First-principles data

compound	space group	theory	result
Co4IrS8	C2/m	DFT (r2SCAN)	3d orbital population per Co atom (occupied states) 7.7; normalized first moment of the occupied Co 3d projected density of states about EF -2.00 eV; 5d orbital population per Ir atom (occupied states) 7.4; normalized first moment of the occupied Ir 5d projected density of states about EF -3.88 eV; 3p orbital population per S atom (occupied states) 4.4; normalized first moment of the occupied S 3p projected density of states about EF -4.07 eV
Rb2MnCl2F4	I4/mmm	r²SCAN+U	4p orbital population per Rb atom (occupied states) 6.0; DOS-weighted average of E − E_VBM over occupied Rb 4p states -7.88 eV; 3d orbital population per Mn atom (occupied states) 4.7; DOS-weighted average of E − E_VBM over occupied Mn 3d states -3.68 eV; 3p orbital population per Cl atom (occupied states) 5.5; DOS-weighted average of E − E_VBM over occupied Cl 3p states -0.76 eV
La6Ru3Te	P21/m	DFT (r2SCAN)	5s orbital population per Te atom (occupied states) 1.7; normalized first moment of the occupied Te 5s projected density of states about EF -11.71 eV; 5p orbital population per Te atom (occupied states) 4.5; normalized first moment of the occupied Te 5p projected density of states about EF -3.48 eV
CaPdIrO6	P-31c	DFT (r2SCAN)	4d orbital population per Pd atom (occupied states) 7.8; DOS-weighted average of E − E_VBM over occupied Pd 4d states -4.01 eV; 5d orbital population per Ir atom (occupied states) 6.1; DOS-weighted average of E − E_VBM over occupied Ir 5d states -4.86 eV; 2p orbital population per O atom (occupied states) 4.9; DOS-weighted average of E − E_VBM over occupied O 2p states -3.26 eV
NbRhGa	P63/mmc	DFT (r2SCAN)	4d orbital population per Nb atom (occupied states) 4.2; normalized first moment of the occupied Nb 4d projected density of states about EF -2.77 eV; 4d orbital population per Rh atom (occupied states) 8.3; normalized first moment of the occupied Rh 4d projected density of states about EF -3.12 eV; 4s orbital population per Ga atom (occupied states) 1.0; normalized first moment of the occupied Ga 4s projected density of states about EF -7.82 eV
KSrScSi2O7	P21/c	DFT (r2SCAN)	2p orbital population per O atom (occupied states) 5.2; DOS-weighted average of E − E_VBM over occupied O 2p states -2.10 eV
NaTlIn2Br8	R32	r²SCAN+rVV10	4p orbital population per Br atom (occupied states) 5.4; DOS-weighted average of E − E_VBM over occupied Br 4p states -1.29 eV
C6H18N2O6S2Zn	C2/c	r²SCAN+rVV10	2p orbital population per C atom (occupied states) 3.0; DOS-weighted average of E − E_VBM over occupied C 2p states -4.81 eV; 2p orbital population per O atom (occupied states) 5.0; DOS-weighted average of E − E_VBM over occupied O 2p states -3.42 eV; 3p orbital population per S atom (occupied states) 2.1; DOS-weighted average of E − E_VBM over occupied S 3p states -5.09 eV